{"compound": "O/Mo(110) (2×1), 0.5 ML in threefold hollow sites", "system": "band of the scissor of NH2 bonded to two Mo (one mode per cell) at the reacting site after the step NH3 → NH2* + H* (NH3 dissociates at a bond to H), 1.1 nm² per periodic cell", "method": "rev-vdW-DF2", "remark": "not checked against measurements; the product may have lower forms", "out-of-plane IR intensity per cell [km/mol]": 31}